Calculated properties

Crystal & Method & Interface energy [J/m²] \\
\hline
O-terminated diamond(111)/Pt$_2$Sn$_3$ interface & DFT (r2SCAN) & -1.82 \\